When an O atom (bonded to 1 In and 2 Ga; 1.97 Å from the defect) at interstitial H (charge -1; as a hydroxyl; nearest metals Ga at 2.3 Å, Ga at 2.4 Å, Ga at 3.0 Å, Ga at 3.0 Å and Ga at 3.1 Å) in low-density amorphous InGaZnO<sub>4</sub> (5.53 g/cm³) is calculated with HSE06 on r²SCAN geometries (remark: such values missed their lab check; a learned potential made the glass; metals trap two of the electrons, and in HSE06 such forms are almost never as stable as charge +1; includes a lasting rearrangement of the glass), the ¹⁷O QCC (C_Q) is 4.56 MHz.